Computed values

| crystal | space group | system | method | remark | result |
|---|---|---|---|---|---|
| ordered Sr0.125Ca0.875 | Fm-3m | K atom occupying a Sr lattice site, 1 in 4 | r2SCAN+SOC | - | DOS within ~0.4 eV of E_F 1.098 states/eV per atom |
| La2MnRh4Ge3 (lanthanum manganese rhodium germanide) | P-4m2 | neutral Rh vacancy (site 2 of 3), 30-atom cell | r2SCAN+rVV10 | not the ground state | DOS within ~0.4 eV of E_F 0.575 states/eV per atom; spin polarization ratio near the Fermi energy -4.48 %; total spin moment per cell 12.26 μB; maximum local spin moment 4.031 μB |
| Ir2CuZn5 | I4/mmm | Ag substituting for Zn (next to 2 Cu, 4 Ir and 6 Zn), 1 in 20 | vdW-DF-C09 | - | DOS within ~0.4 eV of E_F 0.329 states/eV per atom |
| Ca3Rh8In intermetallic | R3m | Pt atom occupying a Rh lattice site (site 2 of 4), 1 in 32 | BEEF-vdW | - | DOS within ~0.4 eV of E_F 0.998 states/eV per atom |
| VTaNbC3 (vanadium tantalum niobium carbide) | P3m1 | Hf atom occupying a vanadium lattice site (site 1 of 2), 25% Hf | r2SCAN+SOC | - | DOS within ~0.4 eV of E_F 0.369 states/eV per atom |
| Mg3RhAg intermetallic | Cmcm | neutral Mg vacancy (next to 2 Ag, 9 Mg and 3 Rh), 30-atom cell | PBEsol | - | DOS within ~0.4 eV of E_F 0.413 states/eV per atom |
| Ba2As | Fm-3m | neutral Ba vacancy, 24-atom cell | r2SCAN+SOC | - | DOS within ~0.4 eV of E_F 0.601 states/eV per atom |
| Co2NiCu3Al6 intermetallic | Cm | Pd atom occupying a Cu lattice site (site 2 of 3), 1 in 9 | AM05 | - | DOS within ~0.4 eV of E_F 0.387 states/eV per atom; spin polarization ratio near the Fermi energy -0.41 % |
| Pd2AuSn | P4/mmm | Ga substituting for Sn, 1 in 8 | HSE06 | doubtful: it relaxed to a cell whose proportions differ from the given one's by over 8% | DOS within ~0.4 eV of E_F 0.329 states/eV per atom |
| Ta2NbMoSe8 (tantalum niobium molybdenum selenide) | P-6m2 | neutral Mo-on-Ta antisite, 36-atom cell | r2SCAN | - | DOS within ~0.4 eV of E_F 0.505 states/eV per atom |
| Ta2TiSi3C6 | P3m1 | - | r2SCAN | - | DOS within ~0.4 eV of E_F 0.289 states/eV per atom |
| Ga5N3P2 | R3m | neutral P-on-Ga antisite (site 3 of 5), 30-atom cell | mBEEF | - | DOS within ~0.4 eV of E_F 0.037 states/eV per atom |
| Sc2Cu3AgAl6 intermetallic | P-6m2 | - | OFR2 | - | DOS within ~0.4 eV of E_F 0.302 states/eV per atom |
| TiMo3Si2C6 | P3m1 | Nb substituting for Ti, 1 in 4 | r2SCAN+SOC | - | DOS within ~0.4 eV of E_F 0.433 states/eV per atom |
| Ti3WCo2 | P4/mmm | neutral Ti vacancy (14-fold site), 24-atom cell | r2SCAN | - | DOS within ~0.4 eV of E_F 0.941 states/eV per atom |
| BaSrCa2Cu intermetallic | P2/m | - | r2SCAN | - | DOS within ~0.4 eV of E_F 0.960 states/eV per atom |